compound & symmetry & case & functional & remark & result \\
\hline
Pt$_{2}$CuIn & P4/mmm, tetragonal & +2% uniaxial deformation along [100] & PBEsol & - & calculated energy band gap 0.00 eV \\
GeSi5N8 & Pm & - & r2SCAN & doubtful: it includes the strain energy of another functional's geometry & formation energy from the elements -1.08 eV atom⁻¹ \\
ZrTiS$_{6}$ & - & freestanding sheet, biaxial strain ε$_{∥}$ = +4.5% & PBEsol & doubtful & electron affinity χ 5.17 eV \\
WSnS$_{4}$ & Pmma, orthorhombic & - & PBE+D3(BJ) & without LO-TO splitting & top zone-centre optical mode 386 cm⁻¹ \\
Ba$_{2}$MgF$_{6}$ & P$\bar{3}$m1, trigonal & - & PET-MAD-S 1.6 (machine-learned potential) & without LO-TO splitting & top zone-centre optical mode 573 cm⁻¹ \\
SnZrGe$_{2}$Se$_{8}$ & Pmm2, orthorhombic & at a pressure of 4 GPa & PBE+D3(BJ) & - & calculated energy band gap 0.00 eV \\
HfZrCrN$_{3}$ & I4mm, tetragonal & in the unit cell of HfZrTiN$_{3}$ & PBEsol & - & average nearest-neighbour interatomic distance 2.131 angstrom; mean distance between the chromium site and the 6 closest atoms 2.208 angstrom \\
SiGe5P8 & Pm & - & PBEsol & - & density 3.391 g/cm^3; average nearest-neighbour interatomic distance 2.314 angstrom; cell parameter a 9.694 angstrom; b lattice parameter 3.751 angstrom; lattice constant c 9.852 angstrom; β (conventional cell) 119.1 degrees \\